First-principles data

2H-WSe2 (P63/mmc) with Re on 3.12% of the W sites (5.0×10²⁰ cm⁻³), bulk layered crystal, periodic array of neutral dopants, at the undoped r2SCAN+rVV10 lattice, site symmetry mm2, no spin-orbit coupling | LAK on r2SCAN+rVV10 geometries (remark: not checked against measurements; another form is close in energy, and other methods may prefer it) | theoretical mean position of the majority-spin Re d level in the band gap with respect to the valence band top 0.74 eV | theoretical lower edge of the majority-spin in-gap Re d band relative to the VBM 0.68 eV | theoretical upper edge of the majority-spin Re d in-gap level relative to the VBM 0.80 eV | majority-spin in-gap Re d level occupation 100 % | localisation on the Re atom of the majority-spin in-gap Re d band 30 %